Computed values

At the transition-state theory on r2SCAN+rVV10 level, the reaction CH2* → CH* + H* (decomposition of an adsorbed fragment; the group's H moves to a surface Si atom that is bonded to its site) bridging neighbouring atoms of two dimers in one row (Si and Si) on otherwise clean Si(001)-2×1 (2.36 nm² cell) (remark: this method missed its lab check on barriers; a state with two lone dangling bonds may have a lower, spin-polarized form) shows a common logarithm of the reaction rate constant over the barrier (s⁻¹) at T = 400 °C of -1.2, a common logarithm of the reaction rate constant over the barrier (s⁻¹) at T = 600 °C of 2.1, a common logarithm of the reaction rate constant over the barrier (s⁻¹) at T = 800 °C of 4.2 and a common logarithm of the reaction rate constant over the barrier (s⁻¹) at T = 1000 °C of 5.7.
According to transition-state theory on HSE06-D3(BJ)//r2SCAN+rVV10, the etch step (*O)3SiH + HF(g) + H2O(g) → (*O)3SiF + H2(g) + H2O(g) (HF replacing H, with H2O as the proton's relay) on α-cristobalite SiO2(101) with 4.9 Si-H per nm² (in-plane cell area of 1.63 nm²) (remark: r2SCAN+rVV10 missed its lab check on barriers) has a log10 of the rate constant in s⁻¹ for reaction from the adsorbed state at 25 °C of -10.1, a log10 of the rate constant in s⁻¹ for reaction from the adsorbed state at 250 °C of -1.1 and a log10 of the rate constant in s⁻¹ for reaction from the adsorbed state at 600 °C of 3.6.
At the transition-state theory on HSE06-D3(BJ)//r2SCAN+rVV10 level, the reaction SiH2* → SiH* + H* (decomposition of an adsorbed fragment; the group's H moves to a surface Si atom that is two bonds from its site) bridging the two atoms of one dimer (Si and Si) on otherwise clean Si(001)-2×1, with one Ge atom just under the site (2.36 nm² cell) (remark: r2SCAN+rVV10 missed its lab check on barriers; the path was followed in a higher electronic state) shows a common logarithm of the reaction rate constant over the barrier (s⁻¹) at T = 400 °C of 4.7, a common logarithm of the reaction rate constant over the barrier (s⁻¹) at T = 600 °C of 6.6, a common logarithm of the reaction rate constant over the barrier (s⁻¹) at T = 800 °C of 7.8 and a common logarithm of the reaction rate constant over the barrier (s⁻¹) at T = 1000 °C of 8.6.